{"compound": "3C-silicon carbide", "system": "Cl substituting for C, charge state +3, free-carrier scattering neglected, defect concentration 1 × 10²⁰ cm⁻³, T = 300 K, RTA", "method": "HSE06 (partly with r2SCAN force constants) + T-matrix and Boltzmann transport", "remark": "the same calculation in r2SCAN missed its lab check on dopants that give free carriers; the defect's scattering is probably a little low; may not be converged in the phonon mesh; from a small supercell, whose images affect the defect strongly", "frequency below which phonons carry 50% of the heat [THz]": 2.8, "phonon mean free path at 50% cumulative thermal conductivity [nm]": 1300}